{"compound": "MoRuGe(11-20)", "space_group": "P-6m2, No. 187", "system": "thickness t = 10.5 Å", "method": "DFT-PBEsol", "average DOS within approximately ±0.2 eV of the Fermi level [states/eV per atom]": 0.757}
{"compound": "LuAg4", "space_group": "C2/m, No. 12", "system": "neutral V(Lu), 30-site supercell, μ_Ag at the Ag-rich limit", "method": "DFT-PBEsol", "defect formation energy [eV]": 1.44}
{"compound": "In7FeSe8", "space_group": "Pm", "system": "middle pair", "method": "HSE06+D3(BJ)", "remark": "doubtful: the moment doesn't fit the electron count, so bands are partly filled on this k-mesh", "computed HOMO-LUMO gap [eV]": 0.000, "total magnetic moment per cell [Bohr magnetons]": 9, "maximum atom-resolved spin moment [Bohr magnetons]": 3.677, "computed maximum bandgap in the neighbourhood of the Fermi energy [eV]": 0.400}
{"compound": "Ti2PdSiGe", "space_group": "Pmc2_1, No. 26", "method": "PET-OMAD-S (machine-learned potential)", "polycrystalline transverse sound velocity [km s⁻¹]": 3.454, "θD^el [K]": 464.2}
{"compound": "zircon GdVO4", "system": "Sc(Gd), 1 out of 6", "method": "DFT-PBEsol", "total magnetic moment per cell [Bohr magnetons]": 35, "maximum atom-resolved spin moment [Bohr magnetons]": 6.808}
{"compound": "RbMnP", "space_group": "P4/nmm", "system": "(100) surface, 13.4 Å film", "method": "DFT (r2SCAN)", "surface energy γ [J m⁻²]": 0.46}
{"compound": "Cd3AsI3", "space_group": "Pm, No. 6", "system": "Sn(As), 1 out of 4", "method": "DFT (r2SCAN)", "total magnetic moment per cell [Bohr magnetons]": 1, "maximum atom-resolved spin moment [Bohr magnetons]": 0.186}
{"compound": "La8P3NTe4", "space_group": "R-3m", "system": "neutral La interstitial, 32-atom cell, from the pure elements", "method": "DFT (r2SCAN)", "defect formation energy [eV]": 3.10}
{"compound": "Ca2Ir4ZnP3", "space_group": "P-4m2, No. 115", "system": "neutral Ca(i), supercell of 30 atoms", "method": "hybrid DFT (HSE06)", "average DOS within approximately ±0.4 eV of the Fermi level [states/eV per atom]": 0.239}
{"compound": "hexagonal Ti3Sn(10-10)", "system": "thickness t = 15.2 Å", "method": "rev-vdW-DF2", "work function Φ [eV]": 4.44}
{"compound": "TiSn2S2Se4", "space_group": "P-3m1, No. 164", "system": "P(Se) (next to 3 Ti), 1 out of 16", "method": "r²SCAN+rVV10", "remark": "doubtful", "substitution energy [eV]": 1.77}
{"compound": "MgScCu2", "space_group": "Fm-3m, No. 225", "system": "Cd(Mg), 1 out of 8", "method": "DFT (r2SCAN)", "substitution energy [eV]": 0.00}
{"compound": "Ta2VO6", "space_group": "P42/mnm", "system": "P substituting for O (site 2 of 2), 1 in 24", "method": "r²SCAN+rVV10", "remark": "not the ground state", "total magnetic moment per cell [Bohr magnetons]": 11, "maximum atom-resolved spin moment [Bohr magnetons]": 2.160}
{"compound": "Al3Ga2P5", "space_group": "Imm2, No. 44", "method": "MACE-MPA-0 (machine-learned potential)", "Voigt–Reuss–Hill shear modulus [GPa]": 42.94, "VRH Young's modulus [GPa]": 111.0, "polycrystalline Poisson's ratio ν (Hill average)": 0.293, "Vickers hardness (empirical model) [GPa]": 6.484, "longitudinal sound speed in the polycrystalline material [km s⁻¹]": 6.995, "polycrystalline transverse sound velocity [km s⁻¹]": 3.785}
{"compound": "PdCuAl2", "space_group": "P4/mmm, No. 123", "system": "Pt(Cu), 1 out of 8", "method": "DFT-PBEsol", "average DOS within approximately ±0.4 eV of the Fermi level [states/eV per atom]": 0.220}
{"compound": "Pt2Ni2Cu5Al(100)", "space_group": "C2, No. 5", "system": "thickness t = 4.2 Å", "method": "DFT-PBEsol", "computed energy band gap [eV]": 0.00}
{"compound": "In3SeF7", "system": "Br substituting for F (site 1 of 3) in a sheet, 1 in 21", "method": "DFT (LDA)", "remark": "doubtful", "electron affinity (EA) [eV]": 4.74}
{"compound": "Rh3In(100)", "space_group": "Pmmn, No. 59", "system": "thickness t = 9.0 Å", "method": "r²SCAN+SOC", "average DOS within approximately ±0.2 eV of the Fermi level [states/eV per atom]": 1.207}
{"compound": "Cr3Si", "space_group": "Pm-3n", "system": "Ag substituting for Si, 1 in 8", "method": "DFT-PBEsol", "substitution energy [eV]": 3.85}
{"compound": "AgGaTe2", "space_group": "I-42d, No. 122", "system": "Ta(Ag), 1 out of 8", "method": "SG4", "substitution energy [eV]": 2.99}
{"compound": "Sn3Te4", "space_group": "R-3m", "system": "neutral Te-on-Sn antisite (site 2 of 2), 28-atom cell, Sn-rich", "method": "vdW-DF2", "remark": "doubtful", "defect formation energy [eV]": 0.98}
{"compound": "Co2CuSi2", "space_group": "P4/mbm, No. 127", "system": "Rh(Co), 1 out of 12", "method": "r²SCAN+rVV10", "average DOS within approximately ±0.4 eV of the Fermi level [states/eV per atom]": 0.309}
{"compound": "beta-AgAlO2", "system": "Ga(Ag), with 25% gallium", "method": "HISS", "computed maximum bandgap in the neighbourhood of the Fermi energy [eV]": 2.363, "computed HOMO-LUMO gap [eV]": 2.363, "observed": "undoped AgAlO2 (orthorhombic β, Pna21): band gap 2.95 eV"}
{"compound": "Na4NiTeO6", "space_group": "P-1, No. 2", "system": "neutral V(Na) (site 5 of 5), supercell of 48 atoms", "method": "SCAN+rVV10", "total magnetic moment per cell [Bohr magnetons]": 7, "maximum atom-resolved spin moment [Bohr magnetons]": 1.661}